Simulation summary

According to r²SCAN+U, BaCo2(AsO4)2 (R-3) has a hole effective density of states (Nv) at room temperature of 1.5e+21 cm^-3, a ΔE to next VB (same spin) of 0.29 eV and a magnitude of the VBM offset between spin channels of 0.26 eV.